First-principles data

crystal; space group; system; theory; remark; result
cubic yttrium oxide; Ia-3, No. 206; vacancy-Al pair (VO–AlY), charge +1, spin 1/2, on the Y site with 6 O at a mean 2.28 Å, about C1 symmetry, nucleus: O with 4 Y at 2.21 to 2.35 Å, 2.21 Å from the atom with the most spin; HSE06; -; "¹⁷O Fermi contact term -18.6 MHz; A_dip(¹⁷O) (A∥ = A_iso + 2A_dip) -4.29 MHz; spin-up minus spin-down electron count in the atom's Voronoi cell 0.067 electrons; s-orbital spin population in the atom's PAW sphere 0.002 electrons; atomic p spin population ρp (PAW sphere) 0.019 electrons"
uncovered Ir(111) substrate; -; recoil ejection of Ir from the surface, outermost Ir atom (9 Ir–Ir bonds to the surface) given a recoil energy of 9.783 eV along the outward normal, 0.76 nm² cell, 0 K, single trajectory; r²SCAN molecular dynamics; -; "peak retarding force on the recoiling iridium atom 3.70 eV/Å; height of the Ir atom above its initial position when the force peaks 1.86 Å; trajectory angle to the surface normal upon detachment of the iridium 1 deg; lateral KE of the ejected Ir as it comes clear 0.00 eV; slab KE as Ir clears the surface 0.18 eV; max. displacement in the slab as the Ir gets clear 0.09 Å"
regular arsenic-arsenic bond near the interface of Al2O3 with the arsenic-terminated (001) face of In0.5Ga0.5As; -; 1.2 Å into the In0.5Ga0.5As from interface 1, the upper As-terminated (001) face of In0.5Ga0.5As against Al2O3, total charge 0, reaction: among the atoms of As-As + NH3, a step that breaks As-Al, O-Al and N-H and forms As-H; HISS; "one path at one site in one model; the reactants have a lower arrangement; not checked against measurements"; formation energy of the initial state from the neutral site and gas-phase NH3 -0.22 eV
the third intermediate in the aqueous cleavage of the Si-O bond of SiF-O at a corner of the prism Si6O9, on the edge between its two triangles, whose other corners bear H (a cluster model of SiO2) by HF; -; "3 further explicit waters, etchant at 1 mol/L, associative path; at this point: adduct"; ωB97M-V/SMD//B3LYP-D4; -; "Si-O Wiberg bond order (bond to the leaving group) 0.33; IAO partial charge of the central Si 1.92 e; leaving-oxygen IAO charge -0.85 e"
reaction HCOOH* → HCO* + OH* on Mo(110) precovered with 2.3 (Cp) per nm²; -; supercell area of 1.75 nm²; RPBE//rev-vdW-DF2; the clean surface's cell may differ in width; difference in gas-referenced transition-state energy between the covered and clean surfaces (covered − clean) 0.29 eV
tantalum; Im-3m, No. 229; Be impurity; r2SCAN; this method missed its lab check on differences between solutes; equilibrium activation enthalpy of vacancy-assisted diffusion, with its most stable site as the zero of energy 3.62 eV
aqueous cleavage of the Si-N bond of the silicon oxynitride cluster model Si(OSiH3)3-NHSiH3 by HF2⁻ with NH4⁺; -; with 3 extra water molecules treated explicitly, 1 mol L⁻¹ preassembled etchant, via an associative pathway; LC-ωPBE-D3(BJ)/SMD//B3LYP-D4; "this method missed its lab check; the change with temperature is unreliable; ωB97M-V's Si-N barriers are far below those from measured etch rates"; log10 of the reaction rate per bond in 1/s from the Eyring equation at 80 °C with the preassociated etchant complex at 1 M 3.2
bare CoSi2(111), ending in a Si-Co-Si trilayer; -; ordered monolayer of the carboxylic acid C5H10O2 (R-COOH → RCOO* + ½ H2, R = butyl), 5.47 molecules per nm², 2 per cell; rev-vdW-DF2; "this kind of calculation missed its lab check; such tilts were far too large; includes a rearrangement of the surface"; mean θ_tilt (tail axis to surface normal) 35.5 deg
hydrogen loss from adsorbed CH2CH (CH2CH* → C2H2* + H*) on the Si/Ti-terminated C54-TiSi2(131) slab with bulk axes a < b < c; -; -; RPBE//rev-vdW-DF2; not checked against measurements; energy of reaction with all species adsorbed separately 0.15 eV
bare (111)-oriented Al; -; "band of the C-C stretch of CH3 bonded to C (mixed with the C-C stretch of C bonded to three C and Ru; the lower in wavenumber of 2 such; one mode per cell) at the reacting site after the step Ru(dmbd)(CO)3 → Ru(dmbd)(CO)2* + CO* (dmbd = 2,3-dimethylbutadiene), 1.1 nm² surface cell"; r²SCAN+rVV10; the product may have lower forms; "average bond length for the stretching mode 1.497 Å; axial component of the bond's Cartesian interatomic force constant 20.5 eV/Å²; participation of the named motion in the band 46 %"
wurtzite aluminum nitride; -; Si-S pair (SiAl–SN), lowest formation energy configuration for each q; DD-r²SCAN; not checked against measurements; "P_min (q = 0), lowest principal value of the elastic dipole tensor Pij (P > 0 for expansion) 13.4 eV; middle principal value of the elastic dipole tensor Pij at q = 0 (positive = expands the crystal) 17.7 eV; maximum eigenvalue of the elastic dipole tensor Pij for q = 0 (positive = expansive) 22.8 eV"
O-precovered Ru(0001) (0.25 ML, hcp sites, 2×2); -; Ti atom (bonded to 4 F, and to O of the surface) of intact adsorbed TiF4, adsorption density 0.99 nm⁻²; r²SCAN on r²SCAN+rVV10 geometries; a bond of the surface opens; "net Bader charge of the titanium atom in the ground state 2.34 e; Bader charge on Ti in the core-hole state, including the charge of the hole 2.04 e; number of electrons gained by the adsorbate on core-hole formation from Bader analysis, which overestimates the charge transfer 1.10"
Mg segregant at the Ta-terminated Ir(111)/WC-type TaN(0001) coincidence interface; -; areal solute density 1/1.02 nm⁻², commensurate 16:13 surface cells, θ = 13.9°, ε(TaN) = 2.7%, 2.7%; PBEsol; "the same calculation in r2SCAN missed its lab check; an idealized interface, with no sites tried inside the TaN; the conductor would break within itself first"; Rice-Wang change in work of separation per solute atom, solute on the TaN fracture surface (negative if embrittling) -0.03 eV
the reaction HCOOH* → COOH* + H* on Co(0001); -; -; rev-vdW-DF2; "the barrier may be far too high, as the path may not begin at the reactant's lowest pose; the saddle is mainly another motion than the bond's breaking"; "magnitude of the imaginary frequency at the transition state in the rigid-slab approximation 52 1/cm; Bader charge on the adsorbate in the transition state (net) -0.56 e; ZPVE correction to the forward barrier height -0.08 eV"
otherwise clean Si(001) (2 × 1), top layer Ge; -; band of the bend of GeH bonded to Ge and two Si (2 modes per cell) at the reacting site after the step SiH2* → SiH* + H* (bridging neighbouring atoms of two dimers in one row (Ge and Ge)), 2.4 nm² surface cell; PBEsol; the product may have lower forms; intensity-weighted mean harmonic frequency 538 1/cm
interstitial hydrogen near the interface between HfO2 and Ge(001); -; 0.2 Å into the amorphous HfO2 from interface 1, the upper (001) face of Ge against HfO2, bonded to 1 O at charge +1, bonded to 1 O at charge -1; HSE06; "one site in one model; the H stays a proton, with its electrons on the stack's own atoms; this method missed its lab check"; 73Ge isotropic hyperfine interaction at the main spin-bearing atom, charge state 0 -140.1 MHz
GaN(10-10) (clean surface); -; "N atom (bonded to H and 2 C, and to Ga of the surface; donating an H bond to N) of intact adsorbed HNMe2, adsorption density 1.01 nm⁻²"; PBEsol ΔSCF on r²SCAN+rVV10 geometries; not checked against measurements; ΔEB(N 1s) vs. gas-phase HNMe2 N bonded to H and 2 C 0.43 eV
gas-phase dissociation Al(OH)(Me-amd)2 → Al(OH)(Me-amd) + Me-amd; -; Me-amd: N,N'-dimethylacetamidinato; ωB97M-V//ωB97X-D3(BJ); not checked against measurements; BDE(0 K) 4.86 eV
(10-10) LaCl3 surface; -; reaction LaBr2* + Cl* + HBr(g) → LaBr3* + HCl(g) at a top La atom (originally bonded to 8 Cl), 1.96 nm² supercell; RPBE//r²SCAN+rVV10; not checked against measurements; reaction energy of the ligand's uptake 0.05 eV
adsorbate-free Ti (0001) facet; -; "surface Ti atom (bonded to 9 Ti, and to O of the adsorbate; level with the adsorbate-free surface's top heavy atom; one of 2 alike) beside the adsorbed product of the step H2O → OH* + H* (H2O dissociates at a bond to H), adsorption density 0.84 nm⁻²"; PBEsol ΔSCF on r²SCAN+rVV10 geometries; "its lab check passed, but had no case like this; the product may have lower forms"; "Ti 2p3/2 BE (vs. EF, one-point calibration to experiment) 453.82 eV; Ti 2p3/2 core-level shift with respect to the substrate line 0.08 eV"
elementary step SiF2I* → SiF2* + I* on the Si-terminated ZrSi2(021) surface, axes c < a < b; -; -; harmonic transition-state theory on rev-vdW-DF2; this method missed its lab check on barriers; "lg(k_fwd/s⁻¹) at 200 °C 10.6; lg(k_fwd/s⁻¹) at 300 °C 11.0; lg(k_fwd/s⁻¹) at 400 °C 11.3; 300 °C reverse rate constant per site at unit coverages, log10(k/s⁻¹) 3.3"
isolated slab with 6 metal-atom layers built from bulk ferroelectric Pca21 ZrO2 in the (001) orientation; -; polar axis along c, 1×2 supercell (53 Å²) with 2 OH⁻ adsorbed on the positive surface and 2 H⁺ on the negative surface, 2 La substituting for Zr and 1 oxygen vacancy, dopants in the outermost cation layer of the negative polar surface; one-shot HSE06 on r²SCAN+rVV10 orbitals and geometries; "not checked against measurements; sensitive to the arrangement of H; the k-mesh can miss a band edge"; "IE (positive polar face) 7.38 eV; ionization potential (IP) of the negative polar face 6.01 eV; electron affinity (positive polarization face) 2.19 eV; electron affinity (negative polarization face) 0.82 eV; theoretical band gap (counting any surface states) 5.2 eV"
amorphous In-Ga-Zn oxide (In:Ga:Zn = 1:4:1); -; "O atom (bonded to 1 In and 2 Ga; 2.95 Å from the defect) at an O vacancy holding one H (charge -1; as H on metal; the missing O was bonded to 1 In, 1 Ga and 1 Zn; nearest metals Ga at 1.5 Å, In at 1.8 Å, Zn at 2.3 Å, In at 3.4 Å and Ga at 3.6 Å)"; LAK on r²SCAN geometries; "such values missed their lab check; a learned potential made the glass; metals trap two of the electrons, and in HSE06 such forms are almost never as stable as charge +1"; ¹⁷O quadrupolar coupling constant C_Q 4.42 MHz
near-interface indium dangling bond (backed by two phosphorus atoms and one oxygen atom) in a stack of Al2O3 on indium-terminated InP(001); -; 0.4 Å into the InP from interface 2, the lower cation-terminated (001) face of InP against Al2O3, total charge 0, reaction: In• + NH3 → In-NH2 + H; r²SCAN + transition-state theory with a kT/h prefactor; "one path at one site in one model; the released atom ends up bonded, not free; not checked against measurements"; "log10 of the ZPE-corrected reverse rate constant in s⁻¹ at 125 °C 4.1; log10 of the ZPE-corrected reverse rate constant in s⁻¹ at 400 °C 7.9"
dicobalt hexacarbonyl tert-butylacetylene adsorbed on a free monolayer of WS2; -; coverage 0.72 per nm², intact; RPBE-D3//r²SCAN+rVV10; not checked against measurements; adsorption energy, negative when adsorption is favourable -0.87 eV
niobium diboride; P6/mmm, No. 191; Mo diffusion via vacancies, substitutional on the Nb site, paired with V_Nb; r2SCAN; "not checked against measurements; the ideal crystal is unstable in this method; activation energies built on it missed their lab check"; "migration energy in the (001) plane 5.55 eV; upper bound on the migration barrier for three-dimensional diffusion 8.23 eV; energy of the highest solute–vacancy exchange transition state above the lowest-energy solute–vacancy pair 4.94 eV"
non-crystalline In–Ga–Zn oxide with [In]:[Ga]:[Zn] = 2:1:2; -; "O atom (bonded to 1 In, 1 Ga and 1 Zn; 3.73 Å from the defect) at an O vacancy (charge +2; the missing O was bonded to 1 In, 1 Ga and 2 Zn; nearest metals Ga at 2.1 Å, Zn at 2.4 Å, In at 2.6 Å, Zn at 2.8 Å and In at 3.1 Å)"; r2SCAN; "not checked against measurements; a learned potential made the glass; includes a lasting rearrangement of the glass; without the cell's charged background, about 0.2 eV higher per unit of positive charge; with the core hole its sign may differ"; "initial-state O 1s core-level shift (CLS) from the mean O binding energy in the defect-free film -0.58 eV; change in the atom's initial-state O 1s binding energy on introducing the defect -0.04 eV"
fluorine-on-oxygen substitutional defect in amorphous indium-gallium-zinc oxide (In:Ga:Zn molar ratio of 1:3:6); -; where the host O had one 1.93 Å bond to Ga and three bonds to Zn of 1.96, 1.99 and 2.05 Å; r2SCAN; "a learned potential made the glass; not checked against measurements; one site in one model; one of its charges may have a lower form; includes a lasting rearrangement of the glass; in a larger cell the conduction band may take its electrons"; (+/-) charge transition level below the CBM -1.30 eV
InP(110) (clean surface); -; "N atom (in C6H18N3Sn; bonded to 2 C and Sn) of reacted Sn(NMe2)4 (split into C6H18N3Sn (on In) and C2H6N (on P)), adsorption density 0.68 nm⁻²"; r²SCAN ΔSCF on r²SCAN+rVV10 geometries; "its lab check passed, but had no case like this; other products may be lower"; N 1s binding energy (referenced to the vacuum level of the adsorbate-free surface, calibrated to one measured line) 402.23 eV
polar Pca2₁ ZrO2 containing Ho on 6.25% of cation sites together with compensating O-site vacancies on 1.56% of O sites; -; fully relaxed, single Zr30Ho2O63 SQS; PBEsol; not checked against measurements; "a 5.267 Å; b-axis length 5.066 Å; unit-cell dimension along the c axis 5.099 Å"
adsorbate-free W (110) facet; -; "surface W atom (bonded to 10 W, and to W of the adsorbate; level with the adsorbate-free surface's top heavy atom; one of 2 alike) beside the adsorbed product of the step WF4* → WF3* + F* (earlier: WF6 dissociates at its bond to F, then the fragment gives F to the face), adsorption density 0.88 nm⁻²"; r²SCAN+rVV10; the product may have lower forms; "shortest W–W bond length 2.67 Å; maximum W–W bond length 3.26 Å; bond length from surface W to adsorbate W 2.57 Å"
the gas-phase dissociative ionization e⁻ + MnCp(CO)2(OH2) → Mn(CO)2(OH2) + Cp⁺ + 2 e⁻; -; -; PBE0-D3(BJ)//ωB97X-D3(BJ); "not checked against measurements; the double hybrid and the other functionals disagree"; Eth (thermochemical, 0 K) 11.78 eV